DFT results

harmonic transition-state theory on optB88-vdW//rev-vdW-DF2 gives the surface reaction Pt(CH₂CHCH₂)* + H* = Pt* + CH₃CHCH₂* on the (111) facet of Pt (remark: the same calculation in rev-vdW-DF2 missed its lab check on barriers; the saddle is only one stage's, and another may be higher; DFT didn't follow the whole path) a log10 of the forward rate constant in s⁻¹ (200 °C, per site at unit coverages) of 2.7, a log10 of the forward rate constant in s⁻¹ (300 °C, per site at unit coverages) of 4.5, a log10 of the forward rate constant in s⁻¹ (400 °C, per site at unit coverages) of 5.7 and a log10 of the backward rate constant in s⁻¹ (300 °C, per site at unit coverages) of 8.9.